Simulation summary

| Crystal | Symmetry | Theory | V/N [Å³/atom] |
|---|---|---|---|
| monoclinic MgYLa3 | C2/m, No. 12 | r²SCAN | 34.5 |